AM05 gives Ru5FeSi4 [P4/mmm, no. 123] (remark: not the ground state) a magnetic moment of 0.4 μB/atom.
GW (G₀W₀@PBEsol) gives Cs2AuAs [Cmcm] (on the lattice of Cs2AuSb) a calculated direct gap E_g,dir of 1.288 eV.